Calculated properties

At the r2SCAN+SOC level, holes in Tb3WB7 (Cmcm) (remark: The undoped crystal's own electrons and holes change the coefficient by 10 μV/K or more up to 10²¹ per cm³ at 300 K, up to 10²¹ at 600 K and up to 10²¹ at 900 K, and the second set's often at heavier doping and lower temperature too. Those values, of which some even have their sign reversed, hang on the overlap, and on giving electrons and holes the same relaxation time. r2SCAN can close a real gap. In the DFT code and without spin-orbit coupling, HSE06 gives these bands no gap) shows a 900 K Seebeck coefficient when doped to 1e+18 carriers per cubic centimeter of 0 uV/K, a 900 K Seebeck coefficient when doped to 1e+19 carriers per cubic centimeter of 0 uV/K, a 900 K Seebeck coefficient when doped to 1e+20 carriers per cubic centimeter of 3 uV/K and a 900 K Seebeck coefficient when doped to 1e+21 carriers per cubic centimeter of 28 uV/K.
According to r2SCAN+SOC, free carriers (electrons) in MoS2 (#187) has a 900 K Seebeck coefficient when doped to 1e+18 carriers per cubic centimeter of -763 uV/K, a 900 K Seebeck coefficient when doped to 1e+19 carriers per cubic centimeter of -571 uV/K, a 900 K Seebeck coefficient when doped to 1e+20 carriers per cubic centimeter of -374 uV/K and a 900 K Seebeck coefficient when doped to 1e+21 carriers per cubic centimeter of -187 uV/K.
At the r2SCAN+SOC level, positive charge carriers (holes) in MgAl2H8 (#164) shows a 900 K Seebeck coefficient when doped to 1e+18 carriers per cubic centimeter of 832 uV/K, a 900 K Seebeck coefficient when doped to 1e+19 carriers per cubic centimeter of 633 uV/K, a 900 K Seebeck coefficient when doped to 1e+20 carriers per cubic centimeter of 435 uV/K and a 900 K Seebeck coefficient when doped to 1e+21 carriers per cubic centimeter of 239 uV/K.
According to HSE06+SOC, positive charge carriers (holes) in BaGaNbO5 (#15) has a 900 K Seebeck coefficient when doped to 1e+18 carriers per cubic centimeter of 829 uV/K, a 900 K Seebeck coefficient when doped to 1e+19 carriers per cubic centimeter of 631 uV/K, a 900 K Seebeck coefficient when doped to 1e+20 carriers per cubic centimeter of 433 uV/K and a 900 K Seebeck coefficient when doped to 1e+21 carriers per cubic centimeter of 238 uV/K.
At the r2SCAN+SOC level, free carriers (electrons) in In2Ti2O7 (#12) shows a 900 K Seebeck coefficient when doped to 1e+18 carriers per cubic centimeter of -798 uV/K, a 900 K Seebeck coefficient when doped to 1e+19 carriers per cubic centimeter of -600 uV/K, a 900 K Seebeck coefficient when doped to 1e+20 carriers per cubic centimeter of -402 uV/K and a 900 K Seebeck coefficient when doped to 1e+21 carriers per cubic centimeter of -205 uV/K.
According to r2SCAN+SOC, electrons in Ba2Cu2O3 (C2/m) has a 900 K Seebeck coefficient when doped to 1e+18 carriers per cubic centimeter of -725 uV/K, a 900 K Seebeck coefficient when doped to 1e+19 carriers per cubic centimeter of -527 uV/K, a 900 K Seebeck coefficient when doped to 1e+20 carriers per cubic centimeter of -335 uV/K and a 900 K Seebeck coefficient when doped to 1e+21 carriers per cubic centimeter of -174 uV/K.
At the r2SCAN+SOC level, positive charge carriers (holes) in CdGaPS (#160) shows a 900 K Seebeck coefficient when doped to 1e+18 carriers per cubic centimeter of 667 uV/K, a 900 K Seebeck coefficient when doped to 1e+19 carriers per cubic centimeter of 470 uV/K, a 900 K Seebeck coefficient when doped to 1e+20 carriers per cubic centimeter of 277 uV/K and a 900 K Seebeck coefficient when doped to 1e+21 carriers per cubic centimeter of 122 uV/K.
At the HSE06+SOC level, free carriers (electrons) in Bi2MgF12 (#2) shows a 900 K Seebeck coefficient when doped to 1e+18 carriers per cubic centimeter of -632 uV/K, a 900 K Seebeck coefficient when doped to 1e+19 carriers per cubic centimeter of -434 uV/K, a 900 K Seebeck coefficient when doped to 1e+20 carriers per cubic centimeter of -241 uV/K and a 900 K Seebeck coefficient when doped to 1e+21 carriers per cubic centimeter of -81 uV/K.
At the HSE06+SOC level, electrons in 2H-PbI2 (P-3m1) shows a 900 K Seebeck coefficient when doped to 1e+18 carriers per cubic centimeter of -570 uV/K, a 900 K Seebeck coefficient when doped to 1e+19 carriers per cubic centimeter of -373 uV/K, a 900 K Seebeck coefficient when doped to 1e+20 carriers per cubic centimeter of -191 uV/K and a 900 K Seebeck coefficient when doped to 1e+21 carriers per cubic centimeter of -58 uV/K.
According to r2SCAN+SOC, free carriers (electrons) in TaO2 (#88) (remark: The undoped crystal's own electrons and holes change the coefficient by 10 μV/K or more up to 10¹⁹ per cm³ at 600 K and up to 10²⁰ at 900 K, and the second set's often at heavier doping and lower temperature too. Those values hang on the gap, and on giving electrons and holes the same relaxation time. r2SCAN usually makes a gap too narrow. HSE06 gives these bands a gap of 1.32 eV) has a 900 K Seebeck coefficient when doped to 1e+18 carriers per cubic centimeter of -225 uV/K, a 900 K Seebeck coefficient when doped to 1e+19 carriers per cubic centimeter of -280 uV/K, a 900 K Seebeck coefficient when doped to 1e+20 carriers per cubic centimeter of -387 uV/K and a 900 K Seebeck coefficient when doped to 1e+21 carriers per cubic centimeter of -220 uV/K.
According to r2SCAN+SOC, electrons in NaSr3NbO6 (R-3c) has a 900 K Seebeck coefficient when doped to 1e+18 carriers per cubic centimeter of -782 uV/K, a 900 K Seebeck coefficient when doped to 1e+19 carriers per cubic centimeter of -583 uV/K, a 900 K Seebeck coefficient when doped to 1e+20 carriers per cubic centimeter of -385 uV/K and a 900 K Seebeck coefficient when doped to 1e+21 carriers per cubic centimeter of -187 uV/K.
At the r2SCAN+SOC level, holes in Sr2BiAlS5 (Cmc21) shows a 900 K Seebeck coefficient when doped to 1e+18 carriers per cubic centimeter of 731 uV/K, a 900 K Seebeck coefficient when doped to 1e+19 carriers per cubic centimeter of 533 uV/K, a 900 K Seebeck coefficient when doped to 1e+20 carriers per cubic centimeter of 335 uV/K and a 900 K Seebeck coefficient when doped to 1e+21 carriers per cubic centimeter of 140 uV/K.